compound; system; method; remark; result
In impurity at the Σ9 (221)[1-10] symmetric tilt grain boundary in face-centered cubic Cu; one solute atom per 0.77 nm²; DFT-PBEsol; only its sign in r2SCAN was checked against measurements; Rice-Wang change in the work of separation per solute atom (negative if embrittling) (solute left where the cleavage finds it) -0.79 eV
Si at the Σ9 (221)[1-10] symmetric tilt grain boundary in fcc Rh; one solute atom per 0.87 nm²; DFT-PBEsol; only its sign in r2SCAN was checked against measurements; Rice-Wang change in the work of separation per solute atom (negative if embrittling) (solute at its most stable site on either fracture surface) -0.44 eV
oxygen solute at the Σ9 (221)[1-10] coincidence-site-lattice symmetric tilt boundary in bcc molybdenum; one solute atom per 0.89 nm²; DFT-r2SCAN; only its sign was checked against measurements; "Rice-Wang change in the work of separation per solute atom (negative if embrittling) (solute left where the cleavage finds it) -0.94 eV; change in the work of separation per area (solute left where the cleavage finds it) -0.17 J/m²"
Cl impurity at the (11-21) symmetric tilt boundary with [1-100] tilt axis in hexagonal close-packed Ru; one solute atom per 0.84 nm²; RPBE; only its sign in r2SCAN was checked against measurements; Rice-Wang change in the work of separation per solute atom (negative if embrittling) (solute left where the cleavage finds it) -4.81 eV